Computed values

bare (110)-oriented molybdenum surface, Hf atom (in Cl3Hf; bonded to 3 Cl, and to 4 Mo of the surface) of the adsorbed product of the step HfCl4 → HfCl3* + Cl*, surface concentration Γ = 0.89 nm⁻²
functional: PBEsol ΔSCF on r2SCAN+rVV10 geometries
remark: its lab check passed, but had no case like this; its calibration, in a metal, may not carry over; the product may have lower forms; less sure for a transition metal in a compound
Hf 4f7/2 core-electron binding energy (CEBE) from E_F on a scale anchored to one measured line: 15.31 eV